| compound | symmetry | system | theory | remark | result |
|---|---|---|---|---|---|
| Sr2Rh4Sn3Sb | No. 115 | neutral Rh vacancy (site 1 of 3), relative to the pure elements, supercell of 30 atoms | MACE-MPA-0 (machine-learned potential) | - | energy of formation 0.93 eV |
| ordered Ge0.6Si0.4 | No. 141 | (001) slab, 13.9 Å slab, dangling bonds saturated with H | optPBE-vdW | - | conduction band minimum below the vacuum level 3.87 eV |
| Zr2N | I41/amd | - | WC | - | mean density of states in a window of roughly ±0.2 eV centred on E_F 0.417 states/eV per atom |
| Pd8AuIn2 | No. 71 | - | MGGAC | - | mean density of states in a window of roughly ±0.4 eV centred on E_F 0.534 states/eV per atom |
| CoRh3Sb8 | No. 1 | - | PET-OMat-S (machine-learned potential) | - | formation energy -0.36 eV/atom |
| Ca3BSbO3 | No. 194 | S on the O site, 1 out of 18 | DFT-r2SCAN | - | lattice constant a 5.197 Å; c lattice constant 12.80 Å; mean shortest interatomic distance from the doping site 1.794 Å; lattice volume change on a per-atom basis 3.072 % |
| Cu3Si (tricopper silicide) | No. 12 | In on the Si site, 1 out of 8 | DFT (LDA) | doubtful: it includes the strain energy of another functional's geometry | ΔE_sub 0.37 eV |
| Zr2RuGe2 | No. 127 | (100) slab, slab thickness = 12.9 Å | PET-MAD-S 1.6 (machine-learned potential) | - | surface formation energy 2.09 J m⁻² |
| ScHf3Al8 | No. 8 | Ga on the Al site (site 2 of 4), 1 out of 24 | SevenNet-0 (machine-learned potential) | - | ΔE_sub 0.01 eV |
| Pt4NiGa | No. 65 | - | DFT-PBEsol | - | mean density of states in a window of roughly ±0.2 eV centred on E_F 0.905 states/eV per atom; spin polarization near the Fermi level -14.87 %; maximum local spin moment 0.366 Bohr magnetons |
| Ga3AlP2Sb2 | No. 156 | neutral Sb vacancy (next to 3 Al and 1 Ga), relative to the pure elements, supercell of 32 atoms | r²SCAN+rVV10+SOC | doubtful: it includes the strain energy of another functional's geometry | energy of formation 2.98 eV |
| Mg4RhAu2Ag | No. 166 | (11-20) slab, slab thickness = 11.3 Å | r²SCAN+SOC | - | mean density of states in a window of roughly ±0.2 eV centred on E_F 0.365 states/eV per atom |